Calculated properties

When GaAlO3 [R-3] (R-3 order with 38% unlike pairs) is calculated with DFT-PBEsol, the energy relative to the R32 order with 75% unlike pairs is -3.076 meV/atom.
We ran LAK on AlO$_3$Sc [R3] (R3 ordered phase, 62% dissimilar pairs) (remark: doubtful: it includes the strain energy of another functional's geometry) and found that its energy relative to the R32 order with 75% unlike pairs is 1.902 meV/atom.